First-principles data

r2SCAN+rVV10 predicts that the band of the antisymmetric deformation of CH3 bonded to C (4 modes per cell) at the reacting site after the step Ru(dmbd)(CO)3 → Ru(dmbd)(CO)2* + CO (dmbd = 2,3-dimethylbutadiene) on β-Si3N4(0001) with 6.0 NH2 and 6.0 NH per nm² (1.5 nm² cell) (remark: such values missed their lab check in r2SCAN+rVV10; the product may have lower forms) has a harmonic frequency ω of the band's lowest-frequency mode of 1449 cm-1 and a highest harmonic frequency in the band of 1480 cm-1.
r2SCAN+rVV10 predicts that the band of the O-H stretch of weakly hydrogen-bonded OH bonded to Si (3 modes per cell) at the reacting site after the step O-SiMe3* + Al2Me6 → O-Al2Me5* + SiMe4 (earlier: SiMe3(NMe2) binds at O-H and loses NMe2 as HNMe2) on OH-terminated α-cristobalite SiO2(101) with 4.9 single Si-OH groups per nm² (A_cell = 1.6 nm²) (remark: such values missed their lab check in r2SCAN+rVV10; the product may have lower forms) has a harmonic frequency ω of the band's lowest-frequency mode of 3711 cm-1, a highest harmonic frequency in the band of 3741 cm-1, a vibrational wavenumber (harmonic, probing field normal to the surface) of 3718 cm-1 and a ν̃_harm for in-plane polarised light of 3723 cm-1.
r2SCAN+rVV10 predicts that the band of the bend of SiH bonded to three Si (2 modes per cell) at the reacting site before the step Si-H* + B2H6 → Si-B2H5* + H2 on Si(100)-(2×1), with one H on each dimer atom (1.2 nm² cell) has a harmonic frequency ω of the band's lowest-frequency mode of 613 cm-1 and a highest harmonic frequency in the band of 621 cm-1.